{"compound": "AlB₅V₄", "space_group": "No. 38", "method": "DFT-PBEsol", "remark": "doubtful: the cell and its end members may not have kept one structure", "E_mix (ref. V₂B₃ and V₂Al₃, both Cmcm) [meV/atom]": 88.03}